Q: What does DFT (r2SCAN) give for orthorhombic FeB in Cmcm?
A: The RMS atomic displacement (Fe, a axis, 298 K) is 0.055 Å, the b-axis RMS displacement of Fe at 298 K is 0.051 Å, the Fe c-axis RMS displacement at 298 K is 0.058 Å, the RMS atomic displacement (B, a axis, 298 K) is 0.066 Å, the b-axis RMS displacement of B at 298 K is 0.067 Å and the B c-axis RMS displacement at 298 K is 0.058 Å.

Task: estimate the r²SCAN+U result for Ni2MnSnO6 in R3.
Answer: O c-axis RMS displacement at 298 K 0.071 Å and root mean square atomic displacement (O, ⊥ c, 298 K) 0.066 Å

Task: estimate the r²SCAN+rVV10 result for orthorhombic MnSr₃As₃ in Pnma.
Answer: RMS atomic displacement (As, a axis, 298 K) 0.111 Å, b-axis RMS displacement of As at 298 K 0.096 Å and As c-axis RMS displacement at 298 K 0.104 Å

Task: estimate the r²SCAN+rVV10 result for MnZrSe4 in C2/m.
Answer: RMS atomic displacement (Mn, a axis, 298 K) 0.109 Å, b-axis RMS displacement of Mn at 298 K 0.090 Å, Mn c-axis RMS displacement at 298 K 0.091 Å, RMS atomic displacement (Zr, a axis, 298 K) 0.122 Å, b-axis RMS displacement of Zr at 298 K 0.089 Å and Zr c-axis RMS displacement at 298 K 0.137 Å

Q: What does DFT (r2SCAN) give for Mg3HfZr2N6 in C2/m?
A: The RMS atomic displacement (Zr, a axis, 298 K) is 0.059 Å, the b-axis RMS displacement of Zr at 298 K is 0.052 Å, the Zr c-axis RMS displacement at 298 K is 0.060 Å, the RMS atomic displacement (N, a axis, 298 K) is 0.062 Å, the b-axis RMS displacement of N at 298 K is 0.061 Å and the N c-axis RMS displacement at 298 K is 0.062 Å.

Q: What does DFT (r2SCAN) give for orthorhombic Li₂OHI in Pnma?
A: The RMS atomic displacement (H, a axis, 298 K) is 0.258 Å, the b-axis RMS displacement of H at 298 K is 0.240 Å, the H c-axis RMS displacement at 298 K is 0.181 Å, the RMS atomic displacement (I, a axis, 298 K) is 0.181 Å, the b-axis RMS displacement of I at 298 K is 0.189 Å and the I c-axis RMS displacement at 298 K is 0.164 Å.

Q: What does r²SCAN+rVV10 give for hexagonal BiBaLi in P6₃/mmc?
A: The Li c-axis RMS displacement at 298 K is 0.209 Å, the root mean square atomic displacement (Li, ⊥ c, 298 K) is 0.130 Å, the Ba c-axis RMS displacement at 298 K is 0.111 Å, the root mean square atomic displacement (Ba, ⊥ c, 298 K) is 0.119 Å, the Bi c-axis RMS displacement at 298 K is 0.132 Å and the root mean square atomic displacement (Bi, ⊥ c, 298 K) is 0.099 Å.

Q: What does DFT (r2SCAN) give for monoclinic InGeF₇ in P2₁?
A: The RMS atomic displacement (F, a axis, 298 K) is 0.114 Å, the b-axis RMS displacement of F at 298 K is 0.110 Å and the F c-axis RMS displacement at 298 K is 0.106 Å.

Q: What does r²SCAN+rVV10 give for CdI2-type ZrSe₂?
A: The Zr c-axis RMS displacement at 298 K is 0.127 Å, the root mean square atomic displacement (Zr, ⊥ c, 298 K) is 0.085 Å, the Se c-axis RMS displacement at 298 K is 0.100 Å and the root mean square atomic displacement (Se, ⊥ c, 298 K) is 0.092 Å.

Task: estimate the DFT (r2SCAN) result for Ti3Si2 in P4/mbm.
Answer: Ti c-axis RMS displacement at 298 K 0.067 Å, root mean square atomic displacement (Ti, ⊥ c, 298 K) 0.061 Å, Si c-axis RMS displacement at 298 K 0.068 Å and root mean square atomic displacement (Si, ⊥ c, 298 K) 0.061 Å

Q: What does r²SCAN+rVV10 give for orthorhombic CdMg₂SeS₂ in Cmc2₁?
A: The RMS atomic displacement (Mg, a axis, 298 K) is 0.119 Å, the b-axis RMS displacement of Mg at 298 K is 0.116 Å, the Mg c-axis RMS displacement at 298 K is 0.124 Å, the RMS atomic displacement (Cd, a axis, 298 K) is 0.125 Å, the b-axis RMS displacement of Cd at 298 K is 0.132 Å and the Cd c-axis RMS displacement at 298 K is 0.141 Å.

Task: estimate the DFT (r2SCAN) result for triclinic Er₂Se₃O₉ in P1̄.
Answer: RMS atomic displacement (O, a axis, 298 K) 0.120 Å, b-axis RMS displacement of O at 298 K 0.125 Å and O c-axis RMS displacement at 298 K 0.108 Å